| compound | symmetry | functional | largest paramagnetic-state d-shell local moment at long times [μ_B] | largest unscreened (instantaneous) d-shell local moment [μ_B] |
|---|---|---|---|---|
| MnIrCoGe | F-43m | PBEsol+DMFT | 3.596 | 3.747 |